Simulation summary

Calculations on Ba4SnGeBi4 (Cm) with r2SCAN meta-GGA yield a density of 6.752 g/cc, a mean nearest-neighbour distance of 3.123 Å, a lattice parameter a of 13.20 Å, a unit-cell edge length b of 4.723 Å, a lattice parameter c of 13.44 Å and a ∠(a, c) of the conventional cell of 112.2 degrees.
With r2SCAN meta-GGA, we obtain for Ta4Re2MoIr (Pmmm) a density of 17.66 g/cc, a mean nearest-neighbour distance of 2.737 Å, a lattice parameter a of 3.230 Å, a unit-cell edge length b of 4.495 Å, a lattice parameter c of 8.965 Å and a mean bond length at the Mo site for 8-fold coordination of 2.750 Å.
With r2SCAN+D3(BJ), we obtain for monoclinic NbSn₂PtSe₈ (P2/m, #10) a density of 6.475 g/cc, a mean nearest-neighbour distance of 2.581 Å, a lattice parameter a of 6.021 Å, a unit-cell edge length b of 7.474 Å, a lattice parameter c of 6.594 Å and a ∠(a, c) of the conventional cell of 90.09 degrees.
Calculations on monoclinic Mg₄Ag₂Au₄InHg (P2/m, #10) with r2SCAN meta-GGA yield a density of 10.71 g/cc, a mean nearest-neighbour distance of 2.778 Å, a lattice parameter a of 5.782 Å, a unit-cell edge length b of 4.683 Å, a lattice parameter c of 8.112 Å and a ∠(a, c) of the conventional cell of 90.49 degrees.
Calculations on monoclinic FePdPt₃ (Cm, #8) with r2SCAN meta-GGA yield a density of 16.83 g/cc, a mean nearest-neighbour distance of 2.723 Å, a lattice parameter a of 8.675 Å, a unit-cell edge length b of 3.910 Å, a lattice parameter c of 6.133 Å and a ∠(a, c) of the conventional cell of 134.8 degrees.
With r2SCAN meta-GGA, we obtain for hexagonal PbGe₅Se₆ (P6̄2m, #189) a density of 6.056 g/cc, a mean nearest-neighbour distance of 2.759 Å, a lattice parameter a of 6.804 Å, a lattice parameter c of 7.142 Å, a mean bond length at the Pb site for 6-fold coordination of 3.030 Å and a mean bond length at the Ge site for 6-fold coordination of 2.861 Å.
With r2SCAN meta-GGA, we obtain for rhombohedral In₄Al₂P₃SbAs₂ (R3, #146) a density of 4.666 g/cc, a mean nearest-neighbour distance of 2.526 Å, a lattice parameter a of 7.231 Å, a lattice parameter c of 20.69 Å, a mean bond length at the As site for 4-fold coordination of 2.567 Å and a mean bond length at the Sb site for 4-fold coordination of 2.731 Å.
Calculations on AlGa3Te2SSe (Cm) with rev-vdW-DF2 yield a density of 4.589 g/cc, a mean nearest-neighbour distance of 2.488 Å, a lattice parameter a of 33.79 Å, a unit-cell edge length b of 3.906 Å, a lattice parameter c of 6.730 Å and a ∠(a, c) of the conventional cell of 101.0 degrees.
With r2SCAN meta-GGA, we obtain for La2Zr2BiSb (Fmm2) a density of 7.577 g/cc, a mean nearest-neighbour distance of 3.151 Å and a mean bond length at the Zr site for 12-fold coordination of 3.356 Å.
Calculations on monoclinic Ca₅N₂SeS (Cm, #8) with HSE06 hybrid DFT yield a density of 2.939 g/cc, a mean nearest-neighbour distance of 2.484 Å, a mean bond length at the Se site for 7-fold coordination of 2.962 Å and a mean bond length at the S site for 7-fold coordination of 2.915 Å.
With HSE06 hybrid DFT, we obtain for Zn4Sn3SiP8 (C2) a density of 4.256 g/cc, a mean nearest-neighbour distance of 2.364 Å, a lattice parameter a of 7.915 Å, a unit-cell edge length b of 11.12 Å, a lattice parameter c of 7.919 Å and a ∠(a, c) of the conventional cell of 90.00 degrees.
With r2SCAN meta-GGA, we obtain for tetragonal Fe₁₂CoNiPt₂ (I4/mmm, #139) a density of 9.955 g/cc, a mean nearest-neighbour distance of 2.494 Å, a lattice parameter a of 5.829 Å, a lattice parameter c of 11.57 Å, a mean bond length at the Co site for 8-fold coordination of 2.470 Å and a mean bond length at the Ni site for 8-fold coordination of 2.494 Å.
With r2SCAN meta-GGA, we obtain for GaIn3SbP2As (Cm) a density of 5.141 g/cc, a mean nearest-neighbour distance of 2.535 Å, a lattice parameter a of 14.71 Å, a unit-cell edge length b of 8.503 Å, a lattice parameter c of 8.496 Å and a ∠(a, c) of the conventional cell of 125.1 degrees.
With r2SCAN+D3(BJ), we obtain for monoclinic Mg₄Se₂I₃Br (Cm, #8) a density of 4.357 g/cc, a mean nearest-neighbour distance of 2.771 Å, a lattice parameter a of 21.16 Å, a unit-cell edge length b of 3.971 Å, a lattice parameter c of 6.863 Å and a ∠(a, c) of the conventional cell of 108.9 degrees.
Calculations on orthorhombic Mo₇WCr (Fmm2, #42) with r2SCAN meta-GGA yield a density of 10.99 g/cc, a mean nearest-neighbour distance of 2.679 Å, a lattice parameter a of 3.127 Å, a unit-cell edge length b of 13.25 Å, a lattice parameter c of 13.23 Å and a mean bond length at the Mo site for 8-fold coordination of 2.709 Å.
Calculations on Si3Ge2C3 (C2) with r2SCAN meta-GGA yield a density of 4.170 g/cc, a mean nearest-neighbour distance of 1.984 Å, a lattice parameter a of 10.47 Å, a unit-cell edge length b of 4.741 Å, a lattice parameter c of 4.743 Å and a ∠(a, c) of the conventional cell of 116.0 degrees.